Calculated properties

According to LDA, orthorhombic PtCo5Al6 (Cmmm) has a computed energy gap of 0.00 eV.
At the HSE06 level, La2Ga2Te2SeS (Pm) shows a computed energy gap of 1.93 eV.
At the HSE12 level, hexagonal Pt3Al2 (0001) (P63/mmc) (film 6.5 angstroms in thickness) shows a computed energy gap of 0.00 eV.
According to r2SCAN+D3(BJ), orthorhombic SnSTe (Pmc21) (remark: doubtful: two programs disagree under rev-vdW-DF2) has a computed energy gap of 0.00 eV.